DFT results

r2SCAN+rVV10 gives the etch step (*N)Si(OH)3 + H2O(g) → *NH + Si(OH)4(g) (H2O breaking the last Si-N back bond; once the site has reacted with 2 H2O) on amorphous Si3N4 functionalized with NH2 (4.3/nm²) and NH (4.3/nm²) (Si center with bond distances of 1.62, 1.64 and 1.64 Å to O and 1.75 Å to N before reaction, 1.75 Å bond cleaved, 1.16 nm² simulation cell) (remark: its edge-sharing tetrahedra may be unusually reactive; one patch of a glass that a learned potential made; one site of one small amorphous model; the surface is metastable, as it has a lower form) a length of the new N-H bond in the product of 1.02 Å.